DFT results

At the r²SCAN level, O13P4Pb3 [P1] shows a heat of formation of -2.16 eV/atom.

At the r²SCAN level, Cl10PtSc6 [P-1] shows a density ρ of 3.31 g/cc, an energy above the convex hull of competing phases of -5 meV/atom and an E_coh of 4.63 eV/atom.

According to HSE06, PbS [R-3m] has a calculated lowest direct bandgap of 0.50 eV. In the lab, PbS (rocksalt, Fm-3m) shows a smallest direct gap of 0.41 eV (300 K).

At the r²SCAN level, O2Po [Fm-3m] shows a density ρ of 9.87 g/cc, an energy above the convex hull of competing phases of 73 meV/atom and an E_coh of 3.63 eV/atom. As measured, it has a density of 8.9 g/cm³.

According to r²SCAN, B4TaW3 [Pmm2] has an average volume per atom of 10.5 Å^3/atom.

At the r²SCAN level, the (0001) surface of Cu6GaGe [P-6m2] shows a specific surface energy of 1.18 J/m².

At the r²SCAN level, GeHo2O5 [P2_1/c] shows a shear modulus of elasticity of 53 GPa and a Young's modulus (Y) of 139 GPa.

At the r²SCAN level, N7O14Ti15 [R3] shows a density ρ of 4.23 g/cc, an E_coh of 6.63 eV/atom and an electronic DOS g(E_F) of 0.291 per eV per atom.